First-principles data

Q: What does hybrid DFT (HSE06) give for a thin (11-20)-oriented layer of FeO2Pt (thickness t ≈ 8 Å (ordered-cell indices), Ni substitution at the outermost Fe sites)?
A: The largest on-site spin moment is 2.211 μ_B.

Task: estimate the DFT (r2SCAN) result for ferropseudobrookite (FeO5Ti2).
Answer: largest on-site spin moment 3.545 μ_B

Task: estimate the r2SCAN+rVV10 result for a (1 0 0) slab of FeO6Pb2Ta in I4/m, No. 87 (5.6-Å-thick slab) (remark: not the ground state).
Answer: largest on-site spin moment 3.849 μ_B

Task: estimate the PBEsol+U result for As2Ba2MnO8 in P-1, No. 2.
Answer: largest on-site spin moment 4.623 μ_B

Q: What does rVV10 give for gold incorporated on the magnesium sublattice in Bi2MgO6 in P4_2/mnm, No. 136 (1 in every 4 substituted)?
A: The largest on-site spin moment is 0.397 μ_B.

Q: What does DFT (r2SCAN) give for Cs3MnO3 in P1, No. 1?
A: The largest on-site spin moment is 3.170 μ_B.

Task: estimate the DFT (r2SCAN) result for niobium incorporated on the zinc sublattice (site 4 of 5) in 15R-SZn (6.67% Nb substitution) (remark: doubtful: two programs disagree under PBEsol).
Answer: largest on-site spin moment 1.853 μ_B

Task: estimate the HSE12s result for a nanosheet of HfSe8V2Zr in C2/m, No. 12 (1 ML).
Answer: largest on-site spin moment 1.801 μ_B

Q: What does DFT (r2SCAN) give for rhenium incorporated on the zirconium sublattice (4-fold site) in GeO8Zr3 in I-42m, No. 121 (8.33% Re substitution) (remark: doubtful: two programs disagree under PBEsol)?
A: The largest on-site spin moment is 0.543 μ_B.

Q: What does HSEsol give for a (0 1 0) slab of BiBrMnSe2 in Pnma, No. 62 (8.0-Å-thick slab) (remark: not the ground state)?
A: The largest on-site spin moment is 4.582 μ_B.

Q: What does DFT (r2SCAN) give for Ag2FeS4Sn in Fmm2, No. 42?
A: The largest on-site spin moment is 3.283 μ_B.

Task: estimate the SOGGA result for a (0 0 1) slab of MnO3Ti in Pnma, No. 62 (10.2-Å-thick slab) (remark: not the ground state).
Answer: largest on-site spin moment 4.407 μ_B

Q: What does TASK give for BaO8S2V in R-3, No. 148?
A: The largest on-site spin moment is 2.785 μ_B.

Task: estimate the DFT-PBEsol result for the (010) surface of SrNi2ZnF8 in Cmmm (10.5 Å film).
Answer: largest on-site spin moment 1.675 μ_B

Q: What does r2SCAN+rVV10 give for alpha-Cu3V2O8 in P-1?
A: The largest on-site spin moment is 0.688 μ_B.

Q: What does DFT-PBEsol give for a (0 0 1) slab of OV in P4/nmm, No. 129 (4.5-Å-thick slab) (remark: doubtful)?
A: The largest on-site spin moment is 1.660 μ_B.